First-principles data

| compound | symmetry | system | theory | remark | result |
|---|---|---|---|---|---|
| monoclinic hafnium(IV) oxide | P21/c | complex formed by a W-for-Hf substitution and an Al-for-Hf substitution, charge 0, spin 1/2, about C1 symmetry, nucleus: O with 1 W at 2.16 Å, 2 Hf at 2.16 to 2.37 Å, 1 Al at 2.18 Å and 1 O at 2.47 Å, 2.16 Å from the atom with the most spin | r2SCAN on HSE06 geometries | in a test radical the isotropic part was over 25% off the all-electron value | isotropic ¹⁷O HFCC -2.98 MHz; uniaxial hyperfine constant b of the oxygen-17 nucleus (A∥ = a + 2b) -3.81 MHz |
| θ-aluminum(III) oxide | C2/m | complex formed by a vacancy on the O sublattice and a Ga-for-Al substitution, charge +1, spin 1/2, on the Al site with 4 O at a mean 1.77 Å and the O site with 3 Al at a mean 1.83 Å, about Cs symmetry, nucleus: O with 1 Ga at 1.87 Å and 3 Al at 1.92 to 1.97 Å, 1.87 Å from the atom with the most spin | r2SCAN on HSE06 geometries | this charge is never the stable one; in a test radical the isotropic part was over 25% off the all-electron value | isotropic ¹⁷O HFCC -21.6 MHz; uniaxial hyperfine constant b of the oxygen-17 nucleus (A∥ = a + 2b) -6.43 MHz |
| monoclinic zirconium(IV) oxide | P21/c | complex formed by a native O interstitial and a Nb-for-Zr substitution, charge -2, spin 1/2, about C1 symmetry, nucleus: O with 1 Nb at 2.04 Å, 3 Zr at 2.14 to 2.85 Å and 1 O at 2.32 Å, 2.04 Å from the atom with the most spin | DD-PBE0 on HSE06 geometries | - | isotropic ¹⁷O HFCC 0.82 MHz; uniaxial hyperfine constant b of the oxygen-17 nucleus (A∥ = a + 2b) -4.12 MHz; electric quadrupole interaction constant eQV_zz/h of O-17 -1.98 MHz; net unpaired spin inside the atomic Voronoi polyhedron 0.024 electrons |